[r²SCAN+U+rVV10] Rb2AgFeCl6 (Fm-3m): mean Bader charge on rubidium atoms = 0.89 e, mean Bader charge on silver atoms = 0.69 e, mean Bader charge on iron atoms = 1.65 e, mean Bader charge on chlorine atoms = -0.68 e
[r²SCAN] Sr3Ru4Ge4 (I-43m): unscreened free-carrier plasma energy ħω_p = 1.95 eV, lowest plasmon excitation energy = 13.61 eV, opaque-surface solar absorptance α_sol = 49 %, visible transmittance T_vis at a film thickness of 10 nm = 40 %, average imaginary part of the interband relative permittivity (800–2500 nm) = 35
[r²SCAN+rVV10] LaAgTe₂ (P2₁/c, No. 14): EFG Vzz (Ag) = 3.35 ×10²¹ V/m², asymmetry parameter η of the Ag EFG tensor = 0.21, EFG Vzz (La) = 2.98 ×10²¹ V/m², asymmetry parameter η of the La EFG tensor = 0.50, La NQCC (absolute value) = 14.9 MHz, highest-frequency La NQR line = 3.10 MHz
[r²SCAN] SrAu₂ZnIn (I-4m2, No. 119): per-atom electron population of the occupied Au(5d) states = 9.7, DOS-weighted average of E − EF over occupied Au 5d states = -4.86 eV, per-atom electron population of the occupied Zn(3d) states = 10, DOS-weighted average of E − EF over occupied Zn 3d states = -7.53 eV, per-atom electron population of the occupied In(5s) states = 1.6, DOS-weighted average of E − EF over occupied In 5s states = -5.61 eV
[r²SCAN] Ca₃Sc₂ZrAs₆ (C2/m, No. 12): Ca 3d contribution to N(EF) in states per eV per Ca atom = 0.17, Sc 3d contribution to N(EF) in states per eV per Sc atom = 0.17, Zr 4d contribution to N(EF) in states per eV per Zr atom = 0.18, As 4s contribution to N(EF) in states per eV per As atom = 0.004, As 4p contribution to N(EF) in states per eV per As atom = 0.53
[r²SCAN+U] Tl₂MgCr₃F₁₂ (R-3m, No. 166): Fermi-level density of states g(EF) in the presence of SOC = 0.24 per eV per atom
[r²SCAN+rVV10 shifted to the HSE06 gap] HIO3 (P212121): refractive index for 589 nm light polarised parallel to the a-axis = 2.07, refractive index along the b axis at 589 nm = 2.18, n (E ∥ c, λ = 589 nm) = 2.13; vs observed: refractive index = 1.98 (α, at 633 nm), refractive index = 1.96 (α, single crystal, at 633 nm, along c)
[r²SCAN] Sr2NiRh (Amm2): net spin moment = 0.0 μB/atom